Computed values

Hf₃Ga in Pm3̄m, no. 221; DFT (r2SCAN); reflectance at 450 nm 54 %; reflectance at 550 nm 61 %; reflectance at 633 nm 62 %; reflectance at 650 nm 60 %
Fr(H₂SeO₃)(HSeO₃) in P1, no. 1; DFT (r2SCAN); energy above the convex hull 0.0 meV per atom; mass per unit volume 4.46 g cm⁻³; formation enthalpy with spin-orbit coupling -1.087 eV per atom